DFT results

Task: estimate the DFT-r2SCAN result for Ni12Y2As7 (P-6, hexagonal).
Answer: electron velocity at the Fermi level 2.00 10⁵ m/s

Q: What does DFT-r2SCAN give for Pd12Ba2As7 (P-3, trigonal)?
A: The electron velocity at the Fermi level is 2.88 10⁵ m/s.

Task: estimate the DFT-r2SCAN result for WTi3 (P21/m, monoclinic).
Answer: electron velocity at the Fermi level 2.61 10⁵ m/s, plasma energy along the a direction 3.36 eV, ħω_p,b 5.03 eV and plasma frequency along the c axis 2.93 eV